Computed values

With MACE-MPA-0 (machine-learned potential), we obtain for the cesium copper germanide Cs₃CuGe₄ in Pmmn a shear modulus (Hill average) of 8.23 GPa, a Young's modulus (Hill average) of 21.37 GPa, a Poisson's ratio (Hill average) of 0.299, a longitudinal speed of sound in a polycrystal of 2.588 km/s, a transverse speed of sound in a polycrystal of 1.386 km/s and an elastic Debye temperature of 138.9 K. Calculations on C12H10I2CdN2O4 in P-1 with DFT-PBEsol yield a calculated band gap of 1.51 eV. Calculations on In2Sb2B3N7 in Imm2 (on the lattice of In2Al2B3N7) with DFT-r2SCAN yield a mean distance to the nearest neighbour of 1.793 Å and a mean distance from the Sb site to its 4 nearest neighbours of 2.095 Å. Calculations on Ag₂NiAl₄ intermetallic in R-3m with PET-OMat-S (machine-learned potential) (remark: without LO-TO splitting) yield a top optical phonon of 274 cm-1. Calculations on As4GeS8 in F-43m (at 4.5 GPa) with DFT-HSE06 yield a calculated band gap of 1.47 eV. Calculations on NiAg₃InBi intermetallic in P3m1 with DFT-r2SCAN yield a density of states within about 0.2 eV of the Fermi level of 0.392 states/eV per atom. Calculations on a sheet of WMoO6 (+0.8% biaxial strain in its plane) with DFT-HSE06 yield a mean distance to the nearest neighbour of 1.763 Å, a height between the outermost atoms of 6.248 Å, a shortest distance from W to its first shell of neighbours of 1.681 Å and a longest distance from W to its first shell of neighbours of 2.075 Å. With DFT-PBEsol, we obtain for the manganese sulfide Mn₅S₆ in P-31c (remark: not the ground state) a net moment of 0.93 μB/atom. Calculations on Hf₃Ga₂ intermetallic in P4/mbm (+3% equibiaxial strain in (001)) with DFT-HSE06 yield a density of states within about 0.2 eV of the Fermi level of 0.702 states/eV per atom and a mean in-plane stress, positive in tension of 1.738 GPa. With r²SCAN+D3(BJ), we obtain for W₂V₂STe₇ in P3m1 a density of states within about 0.4 eV of the Fermi level of 0.286 states/eV per atom, a spin polarisation near the Fermi level of 23.33 % and a largest spin moment on one atom of 1.267 μB. With PET-OMat-S (machine-learned potential), we obtain for Pb₂CaNAs in P4/mmm a volume of 24.2 Å³/atom. Calculations on the zinc tin selenide ZnSnSe in P3m1 with DFT-PBEsol yield an elastic constant C13 of 46.45 GPa, an elastic constant C33 of 94.69 GPa, an elastic constant C44 of 31.67 GPa, a Poisson's ratio (Hill average) of 0.306, a longitudinal speed of sound in a polycrystal of 3.719 km/s and a transverse speed of sound in a polycrystal of 1.968 km/s. Calculations on cubic perovskite CsPbCl₃ with GW (G₀W₀@PBE) yield a calculated smallest direct gap of 3.429 eV. Calculations on the niobium manganese telluride NbMn₂Te₆ in C2/m (lattice parameters set to NbTi₂Te₆ values) with rVV10 yield a net moment of 0.49 μB/atom. Calculations on TiMnCo₄ intermetallic in F-43m (+3% equibiaxial strain in (001)) with MACE-MPA-0 (machine-learned potential) yield an energy relative to the unstrained cell of 14.82 meV/atom and a mean in-plane stress, positive in tension of 6.109 GPa. Calculations on Al2SeSCl2 in Pm (+1.2% uniaxial strain along [010]) with DFT (LDA) (remark: doubtful) yield a hole mass (harmonic mean over directions) of 1.321 m_e.